Calculated properties

| crystal | symmetry | functional | result |
|---|---|---|---|
| NiPTe | Pmn21 | r²SCAN | unscreened Drude plasma frequency ħω_p 4.51 eV; lowest of the three principal unscreened plasma energies 4.22 eV; lowest-energy plasmon 19.57 eV; opaque-surface solar absorptance α_sol 43 %; luminous transmittance T_lum for a 10 nm thin film 20 %; bandwidth of hyperbolic dispersion 0.00 eV |
| La13Gd3O24 | C2 | r²SCAN | me* (17° from [100]) 0.76 m0; electron effective mass perpendicular to that direction 0.73 m0 |
| Cs3Rb3SrI8 | R-3m | r²SCAN+rVV10 | Cs 5p orbital occupancy per atom 6.0; occupied Cs 5p band centre relative to the VBM -6.88 eV; Rb 4p orbital occupancy per atom 6.0; occupied Rb 4p band centre relative to the VBM -9.36 eV; I 5p orbital occupancy per atom 5.8; occupied I 5p band centre relative to the VBM -0.47 eV |
| As2P | Cm | r²SCAN+rVV10 shifted to the HSE06 gap | calculated absorption onset energy minus bandgap 0.41 eV; photon energy at which the direct absorption coefficient reaches 10 μm⁻¹ 2.07 eV; α at 589 nm (direct transitions only) 10 per μm; photovoltaic efficiency limit of a 0.5 μm film from direct optical transitions 17.2 % |
| C12H12F3NO3S | P1 | r²SCAN+rVV10 | electric field gradient Vzz at N -8.80 ×10²¹ V/m²; EFG asymmetry parameter η at the N site 0.22; unsigned quadrupole coupling constant (QCC) of N 4.35 MHz; frequency of the uppermost N NQR line 3.51 MHz; electric field gradient Vzz at S 6.74 ×10²¹ V/m²; EFG asymmetry parameter η at the S site 0.07 |
| MnCoNiSb | F-43m | r²SCAN | Sb 5s orbital occupancy per atom 1.6; DOS-weighted average of E − EF over occupied Sb 5s states -11.40 eV; Sb 5p orbital occupancy per atom 3.9; DOS-weighted average of E − EF over occupied Sb 5p states -5.41 eV |
| NbCoGe | Pnma | r²SCAN | electric field gradient Vzz at Nb -4.84 ×10²¹ V/m²; EFG asymmetry parameter η at the Nb site 0.69; unsigned quadrupole coupling constant (QCC) of Nb 37.5 MHz; frequency of the uppermost Nb NQR line 6.00 MHz; electric field gradient Vzz at Co 1.76 ×10²¹ V/m²; EFG asymmetry parameter η at the Co site 0.49 |
| Tl2CuCdCl6 | I4/m | r²SCAN+U+rVV10 | magnetic moment per atom 0.00 μ_B/atom |
| Rb2AgYCl6 | P21/c | r²SCAN+rVV10 | electric field gradient Vzz at Y 0.47 ×10²¹ V/m²; EFG asymmetry parameter η at the Y site 0.64 |
| EuGaGe | P63/mmc | r²SCAN | interband ε2 at 0.5 eV 28; interband ε2 at 0.75 eV 26; interband ε2 at 1 eV 21; interband ε2 at 1.25 eV 18; interband ε2 at 1.5 eV 15; interband ε2 at 2 eV 16 |
| CaBiTi(PO4)3 | R3c | r²SCAN shifted to the HSE06 gap | photon energy at which the direct absorption coefficient reaches 1 μm⁻¹ 2.88 eV; calculated absorption onset energy minus bandgap 0.11 eV; photon energy at which the direct absorption coefficient reaches 10 μm⁻¹ 3.86 eV; α at 589 nm (direct transitions only) 0.00 per μm; photovoltaic efficiency limit of a 0.5 μm film from direct optical transitions 5.9 % |
| Na3SnCl6 | R3 | r²SCAN+rVV10 | volume 25.2 Å3/atom |
| Ag2TeS3 | C2/c | r²SCAN | Ag-4d N(EF) per eV per Ag atom 0.017; Te-5s N(EF) per eV per Te atom 0.009; Te-5p N(EF) per eV per Te atom 0.033; S-3p N(EF) per eV per S atom 0.037 |
| Sr2Ag4InSn3 | P-4m2 | r²SCAN | bulk modulus B0 57 GPa |
| NiRhAsO6 | P-31c | r²SCAN+U | magnetic moment per atom 0.00 μ_B/atom |
| KAgTe | P63/mmc | r²SCAN+rVV10 | distance between the nearest silver and tellurium atoms 2.76 Å; distance between the nearest potassium and silver atoms 3.61 Å |